Simulation summary

cleavage of the GaCl<sub>2</sub>–SiH<sub>3</sub>O bond in gas-phase GaCl<sub>2</sub>(OSiH<sub>3</sub>) / PBE0-D3(BJ)//ωB97X-D3(BJ) (remark: not checked against measurements) / ΔE<sub>diss</sub>(0 K) 4.19 eV
L12 Zr<sub>3</sub>Al, single-crystalline, (111) top surface, I ∥ [10-1], specularity parameter p = 0 at all surfaces / r²SCAN + a Boltzmann size-effect model (remark: not checked against measurements; its bulk resistivity comes from a calculation that missed its lab check) / 295 K resistivity of a square nanowire, 5 nm × 5 nm cross-section 60.7 μΩ cm / 295 K resistivity of a square nanowire, 10 nm × 10 nm cross-section 48.1 μΩ cm / 295 K resistivity of a square nanowire, 20 nm × 20 nm cross-section 41.7 μΩ cm
H-covered Ni(100) at a coverage of 25.0 H atoms/nm², starting from the clean surface, 0.96 nm² surface cell / r²SCAN+rVV10 (remark: a rebuilt layer, which a real surface needn't reach; its electronic state is in doubt) / ⟨q<sub>Bader</sub>⟩, added H, CN_Ni = 3 -0.27 e / d_H-Ni (avg.), added H bound to 3 Ni 1.700 Å
neutral aqueous hydrolysis of SiH(SiH<sub>3</sub>)<sub>2</sub>–GeH<sub>3</sub> (a cluster mimicking SiGe) at the Si–Ge bond, microsolvated by 3 additional waters, in pure water, direct adduct-free channel / ωB97M-V/SMD//B3LYP-D4 (remark: this method missed its lab check; the change with temperature is unreliable; ωB97M-V's barriers for Ge and SiGe are far above those from measured etch rates) / Gibbs free energy barrier at 80 °C (largest rise from the reactants or any preceding minimum) 141.6 kJ/mol / log10 of the reaction rate per bond in 1/s from the Eyring equation for pure water at 80 °C -8.1 / Gibbs free energy barrier at 160 °C (largest rise from the reactants or any preceding minimum) 153.6 kJ/mol / log10 of the reaction rate per bond in 1/s from the Eyring equation for pure water at 160 °C -5.6
freestanding corundum-type Ga<sub>2</sub>O<sub>3</sub> (α phase, R-3c) nanosheet with (01-12) faces and a thickness of 10 cation layers, indices based on a 5.0 × 5.0 × 13.4 Å unit cell, bare surfaces / r²SCAN+rVV10 (remark: not checked against measurements) / surface stress f<sub>xx</sub> (x along the 4.99 Å cell edge, tensile > 0) -0.39 N/m / surface stress component perpendicular to the 4.99 Å axis (positive in tension) 1.33 N/m / absolute off-diagonal component of the surface stress tensor, with one axis along the 4.99 Å cell edge 0.00 N/m
gas-phase reaction Ga(OEt)3 → Ga(OH)(OEt)2 + C2H4 / CCSD(T)//PBE0-D3(BJ) (remark: not checked against measurements) / 298 K reaction enthalpy 48.1 kJ/mol
YRh<sub>5</sub> (P6/mmm, hexagonal) / r2SCAN meta-GGA (remark: the lattice has imaginary phonons at 295 K in one or more functionals) / unit-cell edge length a 5.1831 Å / c lattice constant 4.2907 Å; vs experimental value: a = 5.141, c = 4.294 Å
Sb-doped Si<sub>3</sub>Ge (P-4m2, 0.694% of Si sites substituted, 2.5×10²⁰ cm⁻³), ordered alloy, periodic array of neutral dopants, site beside 2 Si and 2 Ge, at the undoped r2SCAN lattice, a competing form, moved to the site beside 4 Si, site symmetry -42m / r2SCAN meta-GGA (remark: not checked against measurements) / energy relative to the preferred form with site symmetry mm2 0.08 eV / ⟨d<sub>NN</sub>⟩ around Sb 2.568 Å / Sb off-centering distance 0.00 Å
the gas-phase dissociative electron attachment e⁻ + HfCl4(NMe3) → HfCl3(NMe3)⁻ + Cl / ωB97M-V//ωB97X-D3(BJ) (remark: not checked against measurements) / reaction threshold energy from thermochemistry at 0 K 4.53 eV
single O_Si defect 4.6 Å beneath the Si-terminated NiSi<sub>2</sub>(111) surface, O shifts off the site during geometry optimization / BEEF-vdW on rescaled rev-vdW-DF2 geometries (remark: the same calculation in rev-vdW-DF2 missed its lab check on pure metals) / substitution energy of O for Si (O referenced to gas-phase H<sub>2</sub>O minus H<sub>2</sub>, Si to solid Si) 1.61 eV
gaseous GeClI3, name: chlorotriiodogermane / ωB97M-V//ωB97X-D3(BJ) / I 5p AO contribution to the ionized MO (vertical ionization) 100 % / root-mean-square (RMS) radius of the orbital from which the electron is removed in vertical ionization 2.4 Å
wz-AlN:Mg,Ti with 16.7% Mg and 16.7% Ti as percentages of all cation sites, (0001) film, in-plane biaxial strain -2%, a single quasi-random Al<sub>32</sub>Mg<sub>8</sub>Ti<sub>8</sub>N<sub>48</sub> configuration / HSE06 on r²SCAN+rVV10 geometries (remark: this method missed its lab check) / calculated energy gap (counting any defect levels) 2.7 eV